DFT results

MFM capacitor at V = 0 (film: Pca21 Hf0.5Zr0.5O2 (001), both electrodes: W (110)), 8 cation planes thick, ordered alloy, bcc W strained to fit the film, single domain, polarization counted from cubic fluorite, with Sn in place of all the outermost cations at its top interface, polarized away from the top interface, at the interface that the polarization points toward
functional: r2SCAN+rVV10
remark: not checked against measurements; an interface reacted
density of atomic contacts across the interface between film-side Hf and electrode-side W: 13.9 per nm²
length of the shortest contact between hafnium in the film and tungsten in the electrode: 2.87 Å
mean contact distance between the film's hafnium and the electrode's tungsten atoms: 3.26 Å